Computed values

Task: estimate the PBEsol result for Sb substituting for S (site 1 of 3) in La3NiInS7 (P63) (1 in 14) (remark: not the ground state; doubtful).
Answer: substitution energy 3.8 eV

Task: estimate the mBEEF result for niobium substituting for lutetium (site 2 of 2) in X1-Lu2SiO5 (on 1 of 8 sublattice sites) (remark: doubtful: it includes the strain energy of another functional's geometry).
Answer: substitution energy 4.7 eV

Task: estimate the LDA result for silicon substituting for arsenic (site 4 of 4) in Ga7AlP4As4 (P3m1, No. 156) (on 1 of 12 sublattice sites) (remark: doubtful: it includes the strain energy of another functional's geometry).
Answer: substitution energy 1.3 eV

Task: estimate the SOGGA11 result for Fe substituting for Ni in MgNiO2 (Pmmm) (1 in 8) (remark: doubtful: it includes the strain energy of another functional's geometry).
Answer: substitution energy -0.2 eV